Calculated properties

DFT-r2SCAN predicts that Ba2Ir2Zn3Ga [Cm] has a resistivity × MFP, worst axis of 32.9 ×10⁻¹⁶ Ω m².
r²SCAN+rVV10 predicts that La3CBi [Pnma] has a mean Bader charge on lanthanum atoms of 1.24 e, a mean Bader charge on carbon atoms of -2.02 e and a mean Bader charge on bismuth atoms of -1.69 e.